Simulation summary

Task: estimate the HSE result for an O vacancy near the interface of Al₂O₃ on cation-terminated In₀.₅Ga₀.₅As(001) (5.8 Å into the amorphous Al2O3 from interface 2, the lower cation-terminated (001) face of In0.5Ga0.5As against Al2O3, at a site bonded to 3 Al) (remark: one site in one model; a nearby site is lower; a lower state of another sort isn't counted; not converged with the cell's size; a lower structure may be missing; this method missed its lab check).
Answer: thermodynamic charge transition level ε(+2/0) referenced to the In₀.₅Ga₀.₅As valence band maximum 0.52 eV, (+2/0) charge transition level below the CBM of In₀.₅Ga₀.₅As 0.00 eV, (+2/0) charge transition level above the VBM of amorphous Al₂O₃ 2.70 eV and E_CBM(a-Al₂O₃) − ε(+2/0) 2.74 eV